Calculated properties

Q: What does GW (G0W0@PBE) give for RbAlO<sub>2</sub> (rubidium aluminate) (Fd-3m)?
A: The calculated electronic band gap is 5.74 eV.